First-principles data

PBEsol run on RuPSe (P21/c) finished: ΔE_f = -0.5 eV atom⁻¹
PET-OMat-S (machine-learned potential) run on CoFeMoSi (F-43m) finished: ΔE_f = -0.2 eV atom⁻¹